| Compound | Theory | Specific resistance [fΩ m²] |
|---|---|---|
| a Σ13(510) grain boundary in Mo with S in hole 1 and S for its tight atom | LDA (SIESTA, on a learned potential's structure, single-ζ) | 1.250 |
| Ru (11-21) grain boundary | LDA (CP2K, on a learned potential's structure) | 0.4116 |
| Cu Σ5(310) STGB with S_Cu at the loose site | LDA (CP2K, on a learned potential's structure) | 0.8124 |
| Ru(11-23) GB with S_Ru at the compressed site | LDA (SIESTA, unrelaxed, basis: double-ζ polarised) | 0.8355 |
| C-doped Cu Σ13(510) GB (interstitial site 2) | LDA (SIESTA, unrelaxed, minimal basis) | 0.4126 |
| (10-11) grain boundary in Ru with C at interstitial site 1, in a 2-fold supercell | LDA (CP2K, unrelaxed, minimal basis) | 0.3765 |